Q: What does r²SCAN give for tetragonal Zr4Ti4N5 in P-4m2?
A: The lattice parameter a is 4.416 angstrom and the cell parameter along the c axis is 9.044 angstrom.

Q: What does GGA-PBEsol give for YSc5N6 in P2/m?
A: The lattice parameter a is 5.566 angstrom, the lattice parameter b is 3.211 angstrom and the cell parameter along the c axis is 7.863 angstrom.

Task: estimate the r2SCAN+D3(BJ) result for orthorhombic NbMo3Se8 in Pmm2.
Answer: lattice parameter a 3.345 angstrom, lattice parameter b 12.86 angstrom, cell parameter along the c axis 5.794 angstrom, crystal density 6.748 g/cc, avg. NN distance rNN 2.537 angstrom and average nearest-neighbor distance around Mo (CN = 6) 2.535 angstrom

Task: estimate the GGA-PBEsol result for monoclinic Ru3Rh2Al5 in C2/m.
Answer: lattice parameter a 12.63 angstrom, lattice parameter b 4.215 angstrom, cell parameter along the c axis 5.157 angstrom and lattice angle β of the conventional cell 105.7 degrees